{"compound": "K3(B12H12)Cl", "space_group": "R-3m, rhombohedral", "method": "r²SCAN shifted to the HSE06 gap", "E_onset (direct absorption, α = 1/μm) [eV]": 6.66, "calculated energy difference ΔE (absorption onset minus band gap) [eV]": 0.19, "E_onset (direct absorption, α = 10/μm) [eV]": 7.39, "α_direct at λ = 589 nm [per μm]": 0.00, "maximum theoretical PV efficiency for a 0.5-micrometer-thick absorber (direct absorption only) [%]": 0.0}
{"compound": "Rb2NiCl6", "space_group": "Fm-3m, cubic", "method": "r2SCAN", "r²SCAN bandgap excluding SOC [eV]": 0.70}